ordered SrZnIn1.5Ga1.5 [C2, monoclinic] was studied in DFT (r2SCAN), where its formation energy from the elements equals -0.41 eV per atom.